First-principles data

* Rb₂ThO₃ [C2/m]: r²SCAN shifted to the HSE06 gap photon energy hν at the 1 per micron onset of direct absorption 5.13 eV, calculated absorption threshold measured from the band-gap energy 0.30 eV, photon energy hν at the 10 per micron onset of direct absorption 5.85 eV, direct absorption coefficient at 589 nm 0.00 per μm, ideal PCE at 0.5 μm absorber thickness (direct transitions only) 0.0 %
* C₇H₁₁NNiO₈ [P1̄]: r²SCAN+U+rVV10 shifted to the HSE06 gap photon energy hν at the 1 per micron onset of direct absorption 4.47 eV, calculated absorption threshold measured from the band-gap energy 0.67 eV, photon energy hν at the 10 per micron onset of direct absorption 4.87 eV, direct absorption coefficient at 589 nm 0.00 per μm, ideal PCE at 0.5 μm absorber thickness (direct transitions only) 0.0 %
* SrZnOTe [P2₁2₁2₁]: r²SCAN shifted to the HSE06 gap photon energy hν at the 1 per micron onset of direct absorption 3.12 eV, calculated absorption threshold measured from the band-gap energy 0.13 eV, photon energy hν at the 10 per micron onset of direct absorption 3.78 eV, direct absorption coefficient at 589 nm 0.00 per μm, ideal PCE at 0.5 μm absorber thickness (direct transitions only) 3.6 %
* C₂₈H₂₄Co₂N₆O₁₂ [P1̄]: r²SCAN+rVV10 shifted to the HSE06 gap photon energy hν at the 1 per micron onset of direct absorption 3.71 eV, calculated absorption threshold measured from the band-gap energy 0.11 eV, photon energy hν at the 10 per micron onset of direct absorption 4.70 eV, direct absorption coefficient at 589 nm 0.00 per μm, ideal PCE at 0.5 μm absorber thickness (direct transitions only) 0.5 %
* C₁₅H₁₇ClCuN₂O₂ [P1̄]: r²SCAN+rVV10 shifted to the HSE06 gap photon energy hν at the 1 per micron onset of direct absorption 3.12 eV, calculated absorption threshold measured from the band-gap energy 0.12 eV, photon energy hν at the 10 per micron onset of direct absorption 4.01 eV, direct absorption coefficient at 589 nm 0.00 per μm, ideal PCE at 0.5 μm absorber thickness (direct transitions only) 0.7 %
* C₁₂H₁₁ClN₂O₈ [C2/c]: r²SCAN+rVV10 shifted to the HSE06 gap photon energy hν at the 1 per micron onset of direct absorption 4.81 eV, calculated absorption threshold measured from the band-gap energy 0.08 eV, photon energy hν at the 10 per micron onset of direct absorption 5.49 eV, direct absorption coefficient at 589 nm 0.00 per μm, ideal PCE at 0.5 μm absorber thickness (direct transitions only) 0.0 %
* Ce3AgGeS7 [P63]: r²SCAN shifted to the HSE06 gap photon energy hν at the 1 per micron onset of direct absorption 2.96 eV, calculated absorption threshold measured from the band-gap energy 0.21 eV, photon energy hν at the 10 per micron onset of direct absorption 4.47 eV, direct absorption coefficient at 589 nm 0.00 per μm, ideal PCE at 0.5 μm absorber thickness (direct transitions only) 3.6 %
* K2CoSiO4 [Pca21]: r²SCAN+U shifted to the HSE06 gap photon energy hν at the 1 per micron onset of direct absorption 4.68 eV, calculated absorption threshold measured from the band-gap energy 0.26 eV, photon energy hν at the 10 per micron onset of direct absorption 6.10 eV, direct absorption coefficient at 589 nm 0.00 per μm, ideal PCE at 0.5 μm absorber thickness (direct transitions only) 0.0 %
* CaCu₂SiS₄ [I4̄2m]: r²SCAN shifted to the HSE06 gap photon energy hν at the 1 per micron onset of direct absorption 3.52 eV, calculated absorption threshold measured from the band-gap energy 0.48 eV, photon energy hν at the 10 per micron onset of direct absorption 3.90 eV, direct absorption coefficient at 589 nm 0.00 per μm, ideal PCE at 0.5 μm absorber thickness (direct transitions only) 1.3 %
* Cu3Ti2Nb2O12 [C2/m]: r²SCAN shifted to the HSE06 gap photon energy hν at the 1 per micron onset of direct absorption 3.39 eV, calculated absorption threshold measured from the band-gap energy 0.38 eV, photon energy hν at the 10 per micron onset of direct absorption 3.50 eV, direct absorption coefficient at 589 nm 0.00 per μm, ideal PCE at 0.5 μm absorber thickness (direct transitions only) 1.9 %
* PbZrO₃ [Cm]: r²SCAN shifted to the HSE06 gap photon energy hν at the 1 per micron onset of direct absorption 3.86 eV, calculated absorption threshold measured from the band-gap energy 0.20 eV, photon energy hν at the 10 per micron onset of direct absorption 4.68 eV, direct absorption coefficient at 589 nm 0.00 per μm, ideal PCE at 0.5 μm absorber thickness (direct transitions only) 0.2 %
* ZnGe2Br6 [C2/c]: r²SCAN+rVV10 shifted to the HSE06 gap photon energy hν at the 1 per micron onset of direct absorption 2.97 eV, calculated absorption threshold measured from the band-gap energy 0.03 eV, photon energy hν at the 10 per micron onset of direct absorption 3.23 eV, direct absorption coefficient at 589 nm 0.00 per μm, ideal PCE at 0.5 μm absorber thickness (direct transitions only) 4.8 %
* Li(N₂H₄)₂(BH₄) [Pca2₁]: r²SCAN+rVV10 shifted to the HSE06 gap photon energy hν at the 1 per micron onset of direct absorption 7.28 eV, calculated absorption threshold measured from the band-gap energy 0.13 eV, photon energy hν at the 10 per micron onset of direct absorption 7.54 eV, direct absorption coefficient at 589 nm 0.00 per μm, ideal PCE at 0.5 μm absorber thickness (direct transitions only) 0.0 %
* C₆H₆N₄O₃Pb [P1̄]: r²SCAN+rVV10 shifted to the HSE06 gap photon energy hν at the 1 per micron onset of direct absorption 3.65 eV, calculated absorption threshold measured from the band-gap energy 0.06 eV, photon energy hν at the 10 per micron onset of direct absorption 4.58 eV, direct absorption coefficient at 589 nm 0.00 per μm, ideal PCE at 0.5 μm absorber thickness (direct transitions only) 0.6 %
* GeSiO4 [P3121]: r²SCAN shifted to the HSE06 gap photon energy hν at the 1 per micron onset of direct absorption 7.38 eV, calculated absorption threshold measured from the band-gap energy 0.87 eV, photon energy hν at the 10 per micron onset of direct absorption 7.70 eV, direct absorption coefficient at 589 nm 0.00 per μm, ideal PCE at 0.5 μm absorber thickness (direct transitions only) 0.0 %
* C9H6AuClN3PS3 [P-1]: r²SCAN+rVV10 shifted to the HSE06 gap photon energy hν at the 1 per micron onset of direct absorption 4.07 eV, calculated absorption threshold measured from the band-gap energy 0.05 eV, photon energy hν at the 10 per micron onset of direct absorption 4.27 eV, direct absorption coefficient at 589 nm 0.00 per μm, ideal PCE at 0.5 μm absorber thickness (direct transitions only) 0.0 %
* K₂NaInCl₆ [P2₁/c]: r²SCAN+rVV10 shifted to the HSE06 gap photon energy hν at the 1 per micron onset of direct absorption 5.25 eV, calculated absorption threshold measured from the band-gap energy 0.15 eV, photon energy hν at the 10 per micron onset of direct absorption 5.54 eV, direct absorption coefficient at 589 nm 0.00 per μm, ideal PCE at 0.5 μm absorber thickness (direct transitions only) 0.0 %
* LiSrGaN₂ [C2/m]: r²SCAN shifted to the HSE06 gap photon energy hν at the 1 per micron onset of direct absorption 3.21 eV, calculated absorption threshold measured from the band-gap energy 0.04 eV, photon energy hν at the 10 per micron onset of direct absorption 3.93 eV, direct absorption coefficient at 589 nm 0.00 per μm, ideal PCE at 0.5 μm absorber thickness (direct transitions only) 2.7 %
* C₁₄H₁₈BrNO₃S [P1̄]: r²SCAN+rVV10 shifted to the HSE06 gap photon energy hν at the 1 per micron onset of direct absorption 5.04 eV, calculated absorption threshold measured from the band-gap energy 0.01 eV, photon energy hν at the 10 per micron onset of direct absorption 5.06 eV, direct absorption coefficient at 589 nm 0.00 per μm, ideal PCE at 0.5 μm absorber thickness (direct transitions only) 0.0 %
* Fr₂IF [P4/nmm]: r²SCAN shifted to the HSE06 gap + spin-orbit coupling photon energy hν at the 1 per micron onset of direct absorption 4.39 eV, calculated absorption threshold measured from the band-gap energy 0.08 eV, photon energy hν at the 10 per micron onset of direct absorption 5.42 eV, direct absorption coefficient at 589 nm 0.00 per μm, ideal PCE at 0.5 μm absorber thickness (direct transitions only) 0.0 %
* SrCa₂WN₄ [Pbca]: r²SCAN shifted to the HSE06 gap photon energy hν at the 1 per micron onset of direct absorption 3.79 eV, calculated absorption threshold measured from the band-gap energy 0.08 eV, photon energy hν at the 10 per micron onset of direct absorption 3.95 eV, direct absorption coefficient at 589 nm 0.00 per μm, ideal PCE at 0.5 μm absorber thickness (direct transitions only) 0.3 %
* BaSnI₄ [C2/m]: r²SCAN+rVV10 shifted to the HSE06 gap photon energy hν at the 1 per micron onset of direct absorption 3.02 eV, calculated absorption threshold measured from the band-gap energy 0.27 eV, photon energy hν at the 10 per micron onset of direct absorption 3.58 eV, direct absorption coefficient at 589 nm 0.00 per μm, ideal PCE at 0.5 μm absorber thickness (direct transitions only) 3.9 %
* SrV₂TeO₈ [C2/m]: r²SCAN shifted to the HSE06 gap photon energy hν at the 1 per micron onset of direct absorption 2.94 eV, calculated absorption threshold measured from the band-gap energy 0.36 eV, photon energy hν at the 10 per micron onset of direct absorption 3.02 eV, direct absorption coefficient at 589 nm 0.00 per μm, ideal PCE at 0.5 μm absorber thickness (direct transitions only) 4.5 %
* Fr₃PdF₅ [P4/mbm]: r²SCAN shifted to the HSE06 gap photon energy hν at the 1 per micron onset of direct absorption 4.73 eV, calculated absorption threshold measured from the band-gap energy 0.05 eV, photon energy hν at the 10 per micron onset of direct absorption 7.04 eV, direct absorption coefficient at 589 nm 0.00 per μm, ideal PCE at 0.5 μm absorber thickness (direct transitions only) 0.0 %
* C10H11NO3S [P-1]: r²SCAN+rVV10 shifted to the HSE06 gap photon energy hν at the 1 per micron onset of direct absorption 3.54 eV, calculated absorption threshold measured from the band-gap energy 0.08 eV, photon energy hν at the 10 per micron onset of direct absorption 3.59 eV, direct absorption coefficient at 589 nm 0.00 per μm, ideal PCE at 0.5 μm absorber thickness (direct transitions only) 1.1 %
* MgMnTi(PO₄)₃ [Cc]: r²SCAN+U shifted to the HSE06 gap photon energy hν at the 1 per micron onset of direct absorption 2.87 eV, calculated absorption threshold measured from the band-gap energy 0.07 eV, photon energy hν at the 10 per micron onset of direct absorption 3.25 eV, direct absorption coefficient at 589 nm 0.00 per μm, ideal PCE at 0.5 μm absorber thickness (direct transitions only) 5.7 %
* ordered Ba₀.₂₅Sr₀.₇₅CoO₃ [P1]: r²SCAN+U shifted to the HSE06 gap photon energy hν at the 1 per micron onset of direct absorption 3.02 eV, calculated absorption threshold measured from the band-gap energy 0.27 eV, photon energy hν at the 10 per micron onset of direct absorption 3.21 eV, direct absorption coefficient at 589 nm 0.00 per μm, ideal PCE at 0.5 μm absorber thickness (direct transitions only) 4.5 %
* Ca₃UO₆ [P2₁/c]: r²SCAN shifted to the HSE06 gap photon energy hν at the 1 per micron onset of direct absorption 4.23 eV, calculated absorption threshold measured from the band-gap energy 0.17 eV, photon energy hν at the 10 per micron onset of direct absorption 5.28 eV, direct absorption coefficient at 589 nm 0.00 per μm, ideal PCE at 0.5 μm absorber thickness (direct transitions only) 0.0 %
* K8Co3O8 [C2/m]: r²SCAN+U shifted to the HSE06 gap photon energy hν at the 1 per micron onset of direct absorption 3.65 eV, calculated absorption threshold measured from the band-gap energy 0.56 eV, photon energy hν at the 10 per micron onset of direct absorption 4.51 eV, direct absorption coefficient at 589 nm 0.00 per μm, ideal PCE at 0.5 μm absorber thickness (direct transitions only) 0.6 %
* MgCr2O6 [Amm2]: r²SCAN+U shifted to the HSE06 gap photon energy hν at the 1 per micron onset of direct absorption 3.95 eV, calculated absorption threshold measured from the band-gap energy 0.07 eV, photon energy hν at the 10 per micron onset of direct absorption 4.30 eV, direct absorption coefficient at 589 nm 0.00 per μm, ideal PCE at 0.5 μm absorber thickness (direct transitions only) 0.0 %
* KCoPO₄·H₂O [Pc]: r²SCAN+U shifted to the HSE06 gap photon energy hν at the 1 per micron onset of direct absorption 4.98 eV, calculated absorption threshold measured from the band-gap energy 0.13 eV, photon energy hν at the 10 per micron onset of direct absorption 6.98 eV, direct absorption coefficient at 589 nm 0.00 per μm, ideal PCE at 0.5 μm absorber thickness (direct transitions only) 0.0 %
* CaCd₂TeO₆ [P2₁/c]: r²SCAN shifted to the HSE06 gap photon energy hν at the 1 per micron onset of direct absorption 4.06 eV, calculated absorption threshold measured from the band-gap energy 0.61 eV, photon energy hν at the 10 per micron onset of direct absorption 4.69 eV, direct absorption coefficient at 589 nm 0.00 per μm, ideal PCE at 0.5 μm absorber thickness (direct transitions only) 0.1 %